an additional gold atom in the amorphous Si3N4 matrix (q = -1 e, Fermi level in mid-gap, arithmetic mean over the global-minimum sites of the cells) was studied in r2SCAN+rVV10 on r2SCAN geometries (remark: not checked against measurements; a learned potential made the glass; the guest binds to a flaw of the glass in some cells), where its solution energy (against bulk Au) equals 1.86 eV and its solution energy (against a free Au atom) equals -1.96 eV. an extra Rh atom in amorphous GeS2 (charge -1, Fermi level at mid-gap, mean over cells' lowest sites) was studied in HSE06 on r2SCAN geometries (remark: not checked against measurements; a learned potential made the glass; the guest binds to a flaw of the glass in some cells), where its solution energy (against a free Rh atom) equals -4.95 eV.